Calculated properties

Formula  Symmetry  System  Theory  Remark  Result
CdZn4Te5  Imm2  -  Stillinger-Weber (force field)  without LO-TO splitting  top zone-centre optical mode 276 1/cm
gold cobalt nickel oxide (Au₃Co₂NiO₆)  C2/m  -  DFT-r2SCAN  not the ground state  density ρ 10.76 g/cm3; average nearest-neighbor distance 1.955 Å; lattice parameter a 5.057 Å; cell length b 8.747 Å; lattice parameter c 6.255 Å; lattice angle β of the conventional cell 105.6 degrees
potassium lead bismuth antimonide (K₄Pb₂BiSb₃)  Cm  -  optB86b-vdW  doubtful: it includes the strain energy of another functional's geometry  ΔH_f -0.22 eV atom⁻¹
Ca2SrTi2O7  I4/mmm  -  DFT-r2SCAN  -  volume 12.2 A^3/atom
InSbO₃  R3m  under 1.5 GPa  DFT-PBEsol  -  wavenumber of the lowest-lying optical phonon at the Brillouin zone centre (negative if imaginary) 126.4 1/cm; one-third of the trace of the high-frequency dielectric tensor 4.572; directionally averaged long-wavelength refractive index 2.138; birefringence (n_e − n_o) -0.084
intermetallic RuIr₅  Cmmm  (001) biaxial strain, ε = +3%  SevenNet-l3i5 (machine-learned potential)  without LO-TO splitting  top zone-centre optical mode 215 1/cm
strontium nitride (SrN₂)  C2/c  -  DFT-PBEsol  -  density of electronic states g(E) within roughly 0.2 eV on either side of the Fermi level 0.444 states/eV per atom
intermetallic ScPt₂Zn₃  P6/mmm  (0001) biaxial strain, ε = +0.5%  HISS  -  volume 16.3 A^3/atom